zinc zirconium nitride ZnZr₄N₆ (C2/m); GGA-PBEsol; shear modulus of elasticity: 99 GPa; Young's modulus E: 250 GPa
titanium tantalum nitride TiTaN₃ (R3̄); r²SCAN; shear modulus of elasticity: 112 GPa; Young's modulus E: 295 GPa
gallium molybdenum nitride Ga₂MoN₄ (R3̄); r²SCAN; shear modulus of elasticity: 53 GPa; Young's modulus E: 143 GPa
sodium indium selenide NaIn₂Se₂ (R3̄m); r2SCAN+rVV10; shear modulus of elasticity: 23 GPa; Young's modulus E: 59 GPa
BP (P6₃mc); r2SCAN+rVV10; shear modulus of elasticity: 174 GPa; Young's modulus E: 391 GPa [measured: BP (F-43m): shear modulus 136 GPa, Young's modulus 324 GPa]
VO(PO₄) (P4/nmm); r²SCAN; shear modulus of elasticity: 40 GPa; Young's modulus E: 99 GPa
BaLaTaVO₆ (Pc); r2SCAN+U; shear modulus of elasticity: 74.6 GPa; Young's modulus E: 192 GPa
iron beryllium gallium silicide Fe₆Be₃Ga₂Si₅ (P4/mmm); GGA-PBEsol; shear modulus of elasticity: 120 GPa; Young's modulus E: 300 GPa
molybdenite (MoS₂) (P6₃/mmc); r2SCAN+rVV10; shear modulus of elasticity: 40 GPa; Young's modulus E: 97 GPa [measured: Young's modulus 200 GPa (bulk, approximate)]
strontium bismuth antimonide SrBiSb (Cmmm); r2SCAN+rVV10; shear modulus of elasticity: 23 GPa; Young's modulus E: 57 GPa
NiCuAl₄ intermetallic (P4/mmm); r²SCAN; shear modulus of elasticity: 61 GPa; Young's modulus E: 154 GPa
Zn4GeTe5 (P3m1); r2SCAN+rVV10; shear modulus of elasticity: 25 GPa; Young's modulus E: 64 GPa
MgHgSeS (R3m); r2SCAN+rVV10; shear modulus of elasticity: 15 GPa; Young's modulus E: 42 GPa
Ti₂B₂N (R3̄m); r²SCAN; shear modulus of elasticity: 214 GPa; Young's modulus E: 508 GPa
TlCu₃In₆SiTe₁₃ (P1); r²SCAN; shear modulus of elasticity: 13 GPa; Young's modulus E: 34 GPa
Cs₂SnSi₃As₆ (C2/c); r²SCAN; shear modulus of elasticity: 18 GPa; Young's modulus E: 47 GPa
Ba₂Pr₃As₄Br (R3̄m); r2SCAN+rVV10; shear modulus of elasticity: 32 GPa; Young's modulus E: 79 GPa
iron ruthenium oxide Fe₃RuO₆ (R3); r2SCAN+U; shear modulus of elasticity: 70 GPa; Young's modulus E: 189 GPa
LiTiVN3 (Imm2); GGA-PBEsol; shear modulus of elasticity: 181 GPa; Young's modulus E: 433 GPa
Pd₂PtCdIn₂ intermetallic (Pmc2₁); GGA-PBEsol; shear modulus of elasticity: 27 GPa; Young's modulus E: 77 GPa
In₂GeTe (I4̄2d); r2SCAN+rVV10; shear modulus of elasticity: 21 GPa; Young's modulus E: 54 GPa
Ga₂Ge₂TeSe (R3m); r2SCAN+D4; shear modulus of elasticity: 22 GPa; Young's modulus E: 54 GPa
Pd₃PtI₄Br₄ (P2₁); r²SCAN; shear modulus of elasticity: 6 GPa; Young's modulus E: 14 GPa
AgAuSb2Te2 (Cc); r2SCAN+rVV10; shear modulus of elasticity: 22 GPa; Young's modulus E: 54 GPa